First-principles data

- MnFeAl2 (I4/mmm): DFT (r2SCAN) density 5.11 g/cc, cohesive energy per atom 4.06 eV atom⁻¹, density of states at the Fermi energy 0.472 per eV per atom
- HfFeSi2 (Pbam), (001) surface: DFT (r2SCAN) vacuum work function 4.88 eV
- Ni3Si8 (P-3m1): DFT (r2SCAN) density 4.04 g/cc, cohesive energy per atom 4.90 eV atom⁻¹, density of states at the Fermi energy 0.209 per eV per atom
- niobium monoxide (NbO) (Pm-3m), (111) surface plane: learned potential, on a structure that it relaxed and DFT didn't nitrogen adsorption energy predicted by a machine-learning interatomic potential on a structure optimised by the potential rather than by DFT -2.21 eV